Computed values

PBEsol gives Al3Ag (P4/mmm) (remark: doubtful) an average Fermi velocity of 9.437 10⁵ m/s.
PBE gives B2 PdCu (Pm-3m) (+2% uniaxial strain along [110]) an average Fermi velocity of 3.932 10⁵ m/s, a direction-averaged Drude plasma frequency of 5.637 eV, a ρ × λ (directional average) of 10.64 10⁻¹⁶ Ω m², an E(ε) − E(0) of 2.092 meV per atom and a longitudinal stress in uniaxial tension (+) or compression (−) of 2.383 GPa.
PBE+SOC gives ordered In0.5Ga0.5P (P4/mmm) (remark: doubtful) an average Fermi velocity of 6.533 10⁵ m/s.
PBE gives AuCu3-type ScGa3 (-2.25% biaxial strain in (111), no Poisson relaxation) (remark: doubtful) an average Fermi velocity of 6.119 10⁵ m/s.
LDA predicts that ε-ZrH2 (I4/mmm) (remark: doubtful) has an average Fermi velocity of 4.371 10⁵ m/s.
PBEsol predicts that L12 LaPd3 (-3.6% biaxial strain in (001), no Poisson relaxation) has an average Fermi velocity of 7.488 10⁵ m/s, a direction-averaged Drude plasma frequency of 4.781 eV, an ab-plane unscreened plasma frequency of 4.748 eV, a free-carrier plasma energy in the c direction of 4.845 eV, a ρ × λ (directional average) of 18.02 10⁻¹⁶ Ω m² and a basal-plane resistivity scaling figure of merit (ρ_0λ) of 18.28 10⁻¹⁶ Ω m².
r2SCAN predicts that ScGe (Cmcm) (remark: doubtful) has an average Fermi velocity of 4.802 10⁵ m/s.
PBE predicts that TaMo3 (P4/mmm) (lattice parameters set to WMo3 values) has an average Fermi velocity of 6.780 10⁵ m/s.
LDA gives hcp Zn (under an applied pressure of 12 GPa) (remark: doubtful) an average Fermi velocity of 14.12 10⁵ m/s.
r2SCAN gives breithauptite (NiSb) (P63/mmc) (remark: doubtful) an average Fermi velocity of 6.579 10⁵ m/s.
PBE gives RuCu2Al (F-43m) an average Fermi velocity of 4.874 10⁵ m/s.
PBEsol predicts that hcp La (P63/mmc) (-1.5% equibiaxial strain in (10-10)) (remark: doubtful) has an average Fermi velocity of 3.421 10⁵ m/s.